Calculated properties

PBEsol ΔSCF on r²SCAN geometries predicts that a Li substitutional on Zn (LiZn) in InGaZnO$_4$ [P2/m] (Ga and Zn ordered in rows, charge -1, atom: Zn with 5 O at 1.96 to 2.25 Å, 3.2 Å from the defect) (remark: such values missed their lab check, which had only other elements) has a Zn 2p core-level shift (CLS) referenced to the ideal bulk crystal of -0.42 eV.